Computed values

formula & case & functional & remark & result \\
\hline
bare TiN(100) & surface N atom (bonded to 5 Ti, and to Si of the adsorbate; 0.3 Å above the adsorbate-free surface's top heavy atom) beside intact adsorbed SiMe2Cl2, coverage 0.86 per nm² & PBEsol ΔSCF on r²SCAN+rVV10 geometries & its lab check passed, but had no case like this; partly dissociated, with a bond stretched by over 18%; at best metastable, as a reacted form is lower & N 1s binding energy (referenced to the Fermi level, calibrated to one measured line) 397.70 eV; N 1s chemical shift referenced to the substrate's own N 1s line 0.26 eV \\
amorphous Al2O3 with 7.2 OH groups/nm² & N atom (in C12H31MoN4; bonded to H, 2 C and Mo; donating an H bond to O) of reacted Mo(NtBu)2(NMe2)2 (turned into C12H31MoN4 (with H from the slab, on O)), coverage 0.45 per nm² & r²SCAN ΔSCF on r²SCAN+rVV10 geometries & its lab check passed, but had no case like this; one small patch, and a learned potential made the glass; the surface is metastable, as it has a lower form; other products may be lower & N 1s core-level binding energy (CLBE, from the surface's pre-adsorption vacuum level, aligned to one measured peak) 405.04 eV \\
bare β-Si3N4 (10-10) surface & surface N atom (bonded to 2 Si, and to Zn of the adsorbate; level with the adsorbate-free surface's top heavy atom; one of 2 alike) beside intact adsorbed ZnEt2, coverage 0.76 per nm² & r²SCAN ΔSCF on r²SCAN+rVV10 geometries & its lab check passed, but had no case like this; at best metastable, as a reacted form is lower & N 1s core-level binding energy (CLBE, from the surface's pre-adsorption vacuum level, aligned to one measured peak) 401.48 eV; N 1s chemical shift referenced to the substrate's own N 1s line -2.04 eV; initial-state N 1s chemical shift referenced to the substrate signal -1.89 eV; final-state contribution to the N 1s core-level shift relative to the substrate peak -0.15 eV \\
adsorbate-free Cu(100) & N atom (in C2H6N; bonded to 2 C, and to 2 Cu of the surface) of reacted Sn(NMe2)4 (split into C6H18N3Sn (on Cu) and C2H6N (on Cu)), coverage 0.99 per nm² & r²SCAN ΔSCF on r²SCAN+rVV10 geometries & its lab check passed, but had no case like this; other products may be lower & N 1s binding energy (referenced to the Fermi level, calibrated to one measured line) 397.67 eV \\
chlorine-passivated Si0.5Ge0.5(100)-2×1 surface (one Cl on each dimer atom) & N atom (in H8NSi3; bonded to 3 Si) of reacted trisilylamine (split into ClH8NSi3 (with Cl from the slab, with no bond to the surface) and H (on Ge)), coverage 0.82 per nm² & HSE06 ΔSCF on r²SCAN+rVV10 geometries & its lab check passed, but had no case like this; one random arrangement of the alloy; other products may be lower & N 1s core-level binding energy (CLBE, from the surface's pre-adsorption vacuum level, aligned to one measured peak) 403.26 eV \\
bare cubic TaN(100), distorted & surface N atom (bonded to 4 Ta, and to Ta of the adsorbate; 0.4 Å above the adsorbate-free surface's top heavy atom) beside intact adsorbed Ta(NMe2)5, coverage 0.65 per nm² & RPBE ΔSCF on r²SCAN+rVV10 geometries & its lab check passed, but had no case like this; the thin slab distorts; the surface is metastable, as it has a lower form; partly dissociated, with a bond stretched by over 18%; the slab is probably too thin, so it may be 0.4 eV off & N 1s binding energy (referenced to the Fermi level, calibrated to one measured line) 397.84 eV; N 1s chemical shift referenced to the substrate's own N 1s line -0.61 eV \\
hydroxylated m-HfO2(001) at a bridging OH coverage of 7.6 nm⁻² & N atom (in C4H13HfN2O; bonded to 2 C and Hf; one of 2 alike) of the adsorbed product of the step O-Hf(NMe2)3* + H2O → O-Hf(NMe2)2(OH)* + HNMe2 (earlier: Hf(NMe2)4 binds at O-H and loses NMe2 as HNMe2), coverage 0.95 per nm² & PBEsol ΔSCF on r²SCAN+rVV10 geometries & its lab check passed, but had no case like this; the product may have lower forms & N 1s core-level binding energy (CLBE, from the surface's pre-adsorption vacuum level, aligned to one measured peak) 402.61 eV \\
AlN (10-10) face with all top aluminum sites singly occupied by NH2 and all top nitrogen sites singly occupied by hydrogen & surface N atom (bonded to 2 H and Al, and to Al of the adsorbate; donating 2 H bonds to N; 0.2 Å above the adsorbate-free surface's top heavy atom) beside intact adsorbed AlMe2Cl, coverage 1.08 per nm² & HSE06 ΔSCF on r²SCAN+rVV10 geometries & its lab check passed, but had no case like this & N 1s core-level binding energy (CLBE, from the surface's pre-adsorption vacuum level, aligned to one measured peak) 402.72 eV; N 1s chemical shift referenced to the substrate's own N 1s line 1.78 eV \\
bare (10-10) face of GaN & surface N atom (bonded to 3 Ga, and to C of the adsorbate; level with the adsorbate-free surface's top heavy atom) beside intact adsorbed C2H4, coverage 1.01 per nm² & r²SCAN ΔSCF on r²SCAN+rVV10 geometries & its lab check passed, but had no case like this & N 1s core-level binding energy (CLBE, from the surface's pre-adsorption vacuum level, aligned to one measured peak) 401.99 eV; N 1s chemical shift referenced to the substrate's own N 1s line 0.20 eV; initial-state N 1s chemical shift referenced to the substrate signal -0.26 eV; final-state contribution to the N 1s core-level shift relative to the substrate peak 0.46 eV \\
bare anatase TiO2(101) & N atom (bonded to 3 Si) of intact adsorbed trisilylamine, coverage 0.86 per nm² & HSE06 ΔSCF on r²SCAN+rVV10 geometries & its lab check passed, but had no case like this; at best metastable, as a reacted form is lower & N 1s core-level binding energy (CLBE, from the surface's pre-adsorption vacuum level, aligned to one measured peak) 403.62 eV \\
hydroxylated h-La2O3(0001) with 10.0 OH nm⁻² & N atom (in C8H24N4Ta; bonded to 2 C and Ta; accepting an H bond from O; one of 4 alike) of the adsorbed product of the step O-H* + Ta(NMe2)5 → O-Ta(NMe2)4* + HNMe2, coverage 0.83 per nm² & PBEsol ΔSCF on r²SCAN+rVV10 geometries & its lab check passed, but had no case like this; one of several forms of this termination; the surface is metastable, as it has a lower form; the product may have lower forms; a little less sure, as it converged slowly & N 1s core-level binding energy (CLBE, from the surface's pre-adsorption vacuum level, aligned to one measured peak) 401.39 eV \\
bare α-quartz SiO2(0001), closed by siloxane bridges & N atom (in C9H24HfN3; bonded to 2 C and Hf; one of 3 alike) of the adsorbed product of the step Hf(NEtMe)4 → Hf(NEtMe)3* + NEtMe*, coverage 0.70 per nm² & PBEsol ΔSCF on r²SCAN+rVV10 geometries & its lab check passed, but had no case like this; the product may have lower forms & N 1s core-level binding energy (CLBE, from the surface's pre-adsorption vacuum level, aligned to one measured peak) 403.15 eV \\